Calculated properties

interstitial Ni in amorphous AlN, charge +2, mean over cells' lowest sites by DFT (r2SCAN) (remark: this method missed its lab check; a learned potential made the glass) -> d<sub>min</sub>(Ni–X), X = any neighbouring atom 1.86 Å